Computed values

We ran RPBE on RbLiS in P4/nmm (remark: doubtful) and found that its hole effective mass (harmonic mean over directions) is 1.221 mₑ.

When MgZn$_{6}$O$_{7}$ (magnesium zinc oxide) in R3m, No. 160 (ε$_{biax}$ = +2% in the (0001) plane) is calculated with PBEsol+D3(BJ), the hole effective mass (harmonic mean over directions) is 0.550 mₑ.

When CdHgZn$_{2}$Se$_{4}$ (cadmium mercury zinc selenide) in P3m1, No. 156 is calculated with GGA-PBEsol (remark: doubtful: the gap is so narrow that the bands may be inverted), the hole effective mass (harmonic mean over directions) is 0.093 mₑ.

When TiSiO4 in P2 is calculated with AM05 (remark: doubtful), the hole effective mass (harmonic mean over directions) is 2.027 mₑ.